First-principles data

DFT (LDA) gives the (001) surface of CaMgGe (P4/nmm) (14.6 Å film) an EA of 2.3 eV.

DFT-PBEsol gives the (1 0 0) facet of CoAuCu4Sn6 (C2/m, No. 12) (18.7 Å film) a surface energy of 1.1 J/m².

DFT-HSE06 predicts that the (0 0 1) facet of ScIrGa2 (P21/m, No. 11) (14.4 Å film) (remark: doubtful: it includes the strain energy of another functional's geometry) has a surface energy of 1.3 J/m².

DFT-PBEsol gives the (1 1 1) facet of terbium hexaboride (Pm-3m, No. 221) (9.4 Å film) a spin polarisation of the electronic states near the Fermi level of -93.43 % and a largest local spin magnetic moment μ_spin of 5.739 μ_B.

SOGGA gives the (0 0 1) facet of gallium tantalate (C2/m, No. 12) (19.1 Å film) an ionization energy of 6.9 eV.

vdW-DF-cx gives Sb substituting for Se in NbSn3S7Se (P3m1) (1 in 4) a DOS within ~0.4 eV of EF of 0.194 states/eV per atom.

DFT-HSE06 predicts that Sr substituting for La in LaIn2Sn (P4/mmm) (1 in 8) has a ΔE_sub of 1.1 eV.

DFT-PBEsol gives TaTi3Cu3 (P6mm, No. 183) a DOS within ~0.4 eV of EF of 1.179 states/eV per atom, a Voigt–Reuss–Hill shear modulus of 60.51 GPa, a polycrystalline Young's modulus (Hill) of 160.6 GPa, a Γ-point frequency of the computational cell's topmost phonon branch of 325.4 cm-1, a mixing energy relative to Ta4Cu3 and Ti4Cu3 in the P6/mmm structure of 13.35 meV per atom and a Poisson's ratio (Hill) of 0.327.

PET-OMat-S (machine-learned potential) gives the point defect Pt_Rh in Ba2RuRhGe2 (P-4m2, No. 115) (1 in 4) a ΔE_sub of -0.1 eV.

DFT-PBEsol gives ZrTaO4 (P21/c) a calculated electronic band gap of 0.0 eV.

DFT-r2SCAN predicts that Sb substituting for Cd (next to 4 Te) in Cd4STe3 (Pmm2) (1 in 16) (remark: doubtful: the moment doesn't fit the electron count, so bands are partly filled on this k-mesh) has a calculated widest band gap in the vicinity of the Fermi level of 0.700 eV and a calculated energy of the lowest unoccupied state relative to the highest occupied state of 0.000 eV.

DFT-r2SCAN gives a 2D sheet of AlB2N3 (P63/mcm, No. 193) (1 layer) an EA of 1.3 eV.

DFT-HSE06 predicts that the (1 0 0) facet of PbSnSe2 (Cmmm, No. 65) (10.6 Å film) has a calculated electronic band gap of 0.0 eV.

DFT-PBEsol gives the (1 1 0) facet of chalcopyrite silver gallium sulfide (16.0 Å film) a calculated electronic band gap of 1.4 eV. In experiments on bulk AgGaS2 (I-42d), the band gap is 2.7 eV (300 K, thermal gap).

WC gives hP12-WB2 (P63/mmc) a DOS within ~0.4 eV of EF of 0.273 states/eV per atom.

DFT (LDA) gives P substituting for As in NpAs (Fm-3m) (1 in 16) a DOS within ~0.4 eV of EF of 3.320 states/eV per atom, a spin polarisation of the electronic states near the Fermi level of 89.00 %, a net μ_spin per cell of 60.14 μ_B and a largest local spin magnetic moment μ_spin of 3.335 μ_B.

DFT-HSE06 gives the (1 1 0) facet of MgZn2Te3 (C2221, No. 20) (11.8 Å film) a surface energy of 0.4 J/m².

DFT-r2SCAN predicts that the (11-20) facet of MgZr3Rh4 (R-3m, No. 166) (11.4 Å film) has a surface energy of 1.5 J/m².

vdW-DF-C09 predicts that the (10-11) facet of Pt4Ag (R-3m, No. 166) (7.2 Å film) has a vacuum work function of 5.7 eV.

EAM (force field) predicts that Ti3Mo5 (C2/m) (remark: without LO-TO splitting) has a maximum zone-center phonon frequency (no LO-TO splitting) of 327 cm-1.

DFT-HSE06 predicts that a neutral Si interstitial in TiSi3O8 (C2) (24-atom cell) has a calculated widest band gap in the vicinity of the Fermi level of 2.921 eV and a calculated energy of the lowest unoccupied state relative to the highest occupied state of 2.198 eV.

PET-OMat-S (machine-learned potential) gives Ti3TaGa2C2 (P3m1) a Voigt–Reuss–Hill shear modulus of 100.1 GPa, a polycrystalline Young's modulus (Hill) of 243.6 GPa, a stiffness matrix element C11 of 280.1 GPa, a stiffness matrix element C12 of 79.09 GPa, a stiffness matrix element C13 of 82.17 GPa and a stiffness matrix element C33 of 245.1 GPa.

r2SCAN+SOC predicts that the point defect I_S in chalcopyrite copper indium sulfide (I-42d, No. 122) (1 in 16) has a calculated energy of the lowest unoccupied state relative to the highest occupied state of 0.000 eV.

rev-vdW-DF2 predicts that the (110) surface of SrHN (I4mm) (7.9 Å film) has an EA of 1.9 eV.